GdCuOSe in No. 129 (+0.75% axial strain in the [100] direction) was studied in PBEsol+SOC, where its largest atomic spin magnetic moment equals 6.720 Bohr magnetons and its magnitude of the largest atomic orbital magnetic moment equals 0.027 Bohr magnetons. VPb₂Br₆ in No. 12 (at the lattice parameters of VPb₂I₆) was studied in rMS-RPBEl, where its largest atomic spin magnetic moment equals 2.691 Bohr magnetons. Within r2SCAN, NaGaVO₄ in No. 82 is found to have a largest atomic spin magnetic moment of 0.797 Bohr magnetons. iron monosilicide (FeSi) in No. 194 was studied in MN12-SX, where its largest atomic spin magnetic moment equals 2.560 Bohr magnetons. Within SCAN+rVV10, Mg₃NiO₄ in No. 221 (-1.5% axial strain in the [110] direction) is found to have a largest atomic spin magnetic moment of 1.557 Bohr magnetons. Cs₂MoF₅ in No. 123 was studied in SCAN (remark: not the ground state), where its largest atomic spin magnetic moment equals 2.600 Bohr magnetons. CsVI₃ in No. 194 was studied in PBEsol+SOC (remark: not the ground state), where its largest atomic spin magnetic moment equals 2.617 Bohr magnetons and its magnitude of the largest atomic orbital magnetic moment equals 0.031 Bohr magnetons. As measured, CsVI3 (P63/mmc) has an ordered moment of 1.6 μB (CsNiCl3 type, for V, extrapolated to 0 K). BaVF₆ in No. 166 was studied in PBEsol+U, where its largest atomic spin magnetic moment equals 0.846 Bohr magnetons.